Calculated properties

r²SCAN predicts that ordered ScSn2.5Ge0.5 [Amm2] (remark: doubtful: the cell and its end members may not have kept one structure) has a mixing energy relative to ScGe3 and ScSn3 in the P63/mmc structure of -27.74 meV per atom.